Computed values

We ran WC on cubic CaZnAl4 [F-43m, No. 216] and found that its DOS within ~0.2 eV of EF is 0.472 states/eV per atom. We ran r2SCAN on monoclinic In3AlN3As [Cm, No. 8] and found that its DOS within ~0.2 eV of EF is 0.096 states/eV per atom.